{"compound": "O-terminated TiN(111) (1 ML of O on the sites of the next N layer, with H on one third of the O atoms)", "system": "surface O atom (bonded to 3 Ti, and to Al of the adsorbate; level with the adsorbate-free surface's top heavy atom) beside intact adsorbed AlMe3, coverage 1.08 × 10¹⁴ cm⁻²", "method": "RPBE ΔSCF on r²SCAN+rVV10 geometries", "remark": "its lab check passed, but had no case like this; an idealized termination", "BE(O 1s) relative to the Fermi edge with single-line experimental calibration [eV]": 530.71}
{"compound": "5-layer stack of WS2 in AbA BcB CaC BcB AbA stacking", "system": "stacking listed bottom to top, anions in uppercase", "method": "LDA", "remark": "not checked against measurements", "mean on-site electrostatic potential of layer 2 with respect to that of layer 1 (layers labeled from the bottom) [mV]": -66.8, "mean on-site electrostatic potential of layer 3 with respect to that of layer 2 (layers labeled from the bottom) [mV]": -77.4, "mean on-site electrostatic potential of layer 4 with respect to that of layer 3 (layers labeled from the bottom) [mV]": 77.4, "mean on-site electrostatic potential of layer 5 with respect to that of layer 4 (layers labeled from the bottom) [mV]": 66.8}
{"compound": "one He atom on free-standing graphene with a divacancy", "method": "RPBE-D3(0) on r²SCAN+rVV10 geometries", "remark": "r2SCAN+rVV10 missed its lab check on the few such cases measured", "E_ads (physisorption, negative = bound) [eV]": -0.027}
{"compound": "SiH₃F* → SiH₂F* + H* on the Si-terminated Mo₅Si₃(110) surface", "method": "rev-vdW-DF2", "remark": "this method missed its lab check; the barrier may be too low, as DFT didn't follow the whole path; it probably has a faster way to split", "barrier height from the adsorbed reactant to the transition state [eV]": 0.03, "transition-state level on the energy profile, with the gas-phase reactant as zero [eV]": -1.22}
{"compound": "SnH₂F → SnH₂ + F (gas phase)", "method": "B2GP-PLYP-D3(BJ)//ωB97X-D3(BJ)", "remark": "not checked against measurements", "bond dissociation energy D_0 [eV]": 3.83}
{"compound": "180° domain wall on the (10-10) plane in wurtzite CuBr", "system": "zigzag inversion domain boundary IDB*", "method": "HSE06 on r²SCAN+rVV10 geometries", "remark": "not checked against measurements; a lower form on the path isn't counted", "wall energy [mJ/m²]": 183.1, "energy barrier for domain-wall motion by one step, per unit area [mJ/m²]": 86.2}
{"compound": "rutile GeO₂", "space_group": "P4₂/mnm", "system": "point defect Sb_Ge, charge +1, atom: Ge with 6 O at 1.85 to 1.91 Å, 2.9 Å from the defect", "method": "r²SCAN", "Ge Bader charge q (ground state) [e]": 2.59, "defect-induced change in the Bader charge on germanium [e]": 0.01}
{"compound": "geminally hydroxylated α-quartz SiO₂(0001) (9.7 silanols per nm²) after 6.3 OH per nm² have been replaced with F", "system": "reaction OH(surface) + HF(g) → F(surface) + H2O(g), lateral cell area of 1.44 nm²", "method": "r²SCAN+rVV10", "remark": "not checked against measurements", "average reaction energy from zero to this coverage [eV]": -0.20, "coverage-averaged reaction energy, 3.5 nm⁻² → this coverage [eV]": -0.22}